Simulation summary

[DFT-PBEsol] La2Cu3Ga4Al in P-4m2, Hf substituting for La, 1 in 8: density of states within about 0.4 eV of the Fermi level = 0.444 states/eV per atom
[rVV10] Sc2GeSb2Te7 in P-3m1, No. 164, Sb_{Sc}^{0}, pure-element reservoirs, 36-atom supercell: defect formation energy = 2.34 eV